Simulation summary

Si(110), with one H on each top Si atom, then modified (added H: 3.2 per nm²), recoil ejection of H from the surface, kick along the outward normal to the H atom, which has 1 H-Si bond to the surface and is outermost, 1.25 nm² cell at 0 K, one trajectory after a recoil of 4.327 eV / r²SCAN molecular dynamics / strongest attractive force pulling the hydrogen atom back towards the surface: 2.81 eV/Å / upward displacement of the H atom at maximum force: 0.89 Å / polar angle of the outgoing velocity as the H comes free: 45 deg / parallel kinetic energy E∥ of H on clearing the surface: 0.23 eV / kinetic energy Ek of the slab as the hydrogen atom comes free of the surface: 0.08 eV / maximum slab-atom displacement d_max as the H clears the surface: 0.24 Å